DFT results

Formula & Space group & System & Theory & Remark & Result \\
\hline
hexagonal CuBaP & No. 194 & (10-12)-oriented surface & RPBE & - & C adsorption energy (RPBE) 3.56 eV \\
triclinic Ti3MgLa2Ca2O12 & No. 1 & - & DFT-HSE06 & - & average volume per atom 12 Å3/atom \\
monoclinic Nb2MnTe6 & No. 12 & - & r²SCAN+rVV10 & - & average volume per atom 27 Å3/atom \\
MgZn4O5 & Cmc21 & - & the study of doping limits (r²SCAN, against HSE06's band edges) & - & Fermi-level limit for hole doping, measured upward from the top of the valence band 0.17 eV; n-type Fermi-level pinning position below the conduction band edge -1.48 eV \\
tetragonal CoLaSb2 & No. 129 & - & DFT-r2SCAN & - & magnetic moment per atom 0.0 Bohr magnetons per atom \\
Y2Zr2O7 & Fd-3m & - & an optimally tuned hybrid (PBE-based, with a spin-orbit correction) & - & offset of the lowest direct gap above the band gap, calculated with the optimally tuned hybrid 0.02 eV \\
α-bismuth ferrite & - & neutral vacancy on the Fe sublattice (VFe), Fe-rich & r²SCAN+U & - & ΔE_f 6.4 eV \\
Hf5TaN6 & C2/m & - & DFT-r2SCAN & - & K_0 291 GPa \\
orthorhombic Nb8LaO14 & No. 55 & - & DFT-r2SCAN & - & D_calc 6.51 g/cm^3; decomposition energy (negative if stable) 14 meV/atom; E_coh 6.92 eV/atom; DOS at the Fermi level 0.16 per eV per atom \\
triclinic CoNiO3 & No. 2 & - & r²SCAN+U & - & average volume per atom 9 Å3/atom \\
tetragonal Mn2ThGe2 & No. 139 & (116)-oriented surface & DFT-r2SCAN & - & WF 3.9 eV \\
tetragonal Ca4Sr4Ba5 & No. 87 & - & r²SCAN+rVV10 & - & formation energy 0.0 eV/atom \\
orthorhombic NiZrSi2 & No. 63 & - & DFT-r2SCAN & - & direction-averaged CLTE at 300 K (full QHA with r2SCAN) 8.7 ×10⁻⁶ K⁻¹; fraction of the positive contribution to thermal expansion canceled by modes with negative Grüneisen parameters at 300 K (r2SCAN) 0.00 % \\
hexagonal SnMg2N & No. 194 & - & DFT-r2SCAN & - & D_calc 4.47 g/cm^3; decomposition energy (negative if stable) 62 meV/atom; E_coh 3.43 eV/atom; DOS at the Fermi level 0.25 per eV per atom \\
monoclinic Al7Ag4 & No. 12 & neutral vacancy on the Al sublattice (VAl) & DFT-r2SCAN & - & change in total cell magnetization due to one vacancy 0.00 μB \\
monoclinic HgCu2GeSeS3 & No. 8 & Nb-on-Cu substitution (NbCu) & the study of a defect (r²SCAN, against HSE06's band edges) & - & E_form (mid-gap Fermi level, growth conditions favoring the defect) 2.52 eV \\
cubic CuEu2H6 & No. 225 & - & DFT-r2SCAN & - & formation energy -0.4 eV/atom \\
rhombohedral Sb8Se3 & No. 166 & - & r²SCAN+D4 & - & elongation of the Wulff shape 1; particle flatness (Wulff model) 2.27; area fraction of the dominant facet family in the Wulff shape 52 %; average surface energy γ_avg of the Wulff particle 0.30 J m-2; 5 nm particle formation energy -0.023 eV/atom; Wulff shape sphericity Ψ 0.78 \\
orthorhombic IrPb2O6 & No. 60 & - & DFT-r2SCAN & - & highest magnetic moment on any atom 0.47 μB; saturation magnetization 0.00 T; absolute DOS spin polarization at E_F 0.00 %; min(E_non-FM) − E_FM -28 meV per magnetic atom \\
tetragonal Y9Sb5O5 & No. 85 & (001)-oriented surface & DFT-r2SCAN & - & r2SCAN-calculated energy of nondissociative adsorption of H2 -0.17 eV \\
tetragonal La4AsTe7 & No. 115 & - & DFT-r2SCAN & - & D_calc 6.72 g/cm^3; decomposition energy (negative if stable) 22 meV/atom; E_coh 4.46 eV/atom; DOS at the Fermi level 0.15 per eV per atom \\
Sn3WO6 & P-1 & - & DFT-HSE06 & - & computed VBM–CBM gap 1.8 eV \\
monoclinic MgAg2SiS4 & No. 7 & (010)-oriented surface & r²SCAN+rVV10 & - & E_surf 0.5 J m-2 \\
orthorhombic TaSi & No. 63 & - & DFT-r2SCAN & - & formation energy -0.4 eV/atom \\
rhombohedral Bi6O8S & No. 148 & (2-1-16)-oriented surface & DFT-r2SCAN & perhaps lowered by a distortion & E_surf 0.3 J m-2 \\
Cu5Au4Al & P4/m & (121) surface, slab: large & DFT-r2SCAN & - & DFT-r2SCAN adsorption energy of atomic fluorine -1.28 eV \\
orthorhombic Rh5Mn & No. 65 & - & DFT-r2SCAN & - & computed VBM–CBM gap 0.0 eV \\
cubic SnZr3N & No. 221 & - & DFT-r2SCAN & - & average volume per atom 18 Å3/atom \\
trigonal CuTmSe2 & No. 156 & - & r²SCAN+rVV10 & - & average volume per atom 22 Å3/atom \\
monoclinic Ga3BN4 & No. 8 & - & r²SCAN+rVV10 & - & formation energy -0.6 eV/atom \\
orthorhombic InAsTe3 & No. 36 & - & r²SCAN+rVV10 & - & magnetic moment per atom 0.0 Bohr magnetons per atom \\
monoclinic NdLiO2 & No. 14 & - & DFT-HSE06 & 4f moments left out & magnetic moment per atom 0.0 Bohr magnetons per atom \\